{"compound": "F at the Σ11 (113)[1-10] STGB of Al (fcc)", "system": "1.08 solute atoms per nm²", "method": "RPBE", "remark": "the same calculation in r2SCAN missed its lab check", "impurity segregation energy at its preferred segregation site, relative to its preferred site in bulk aluminum (negative if bound) [eV]": -0.45}